{"formula": "amorphous Si3N4 with 4.3 NH2 and 4.3 NH per nm²", "case": "surface Si atom (bonded to 4 N, and to O of the adsorbate; 1.7 Å below the adsorbate-free surface's top heavy atom) beside intact adsorbed Hf(OMe)4, coverage 0.86 per nm²", "xc": "r2SCAN+rVV10", "remark": "one small patch, and a learned potential made the glass; the surface is metastable, as it has a lower form", "shortest bond length Si-N [Å]": 1.76, "longest bond length Si-N [Å]": 1.88, "bond length Si-O (to the adsorbate) [Å]": 1.83}